DFT results

formula & symmetry & theory & E$_{form}$ [eV atom⁻¹] \\
\hline
GaS$_{3}$Sb$_{3}$Se$_{3}$ & #146 & PBEsol+D3(BJ) & -0.28 \\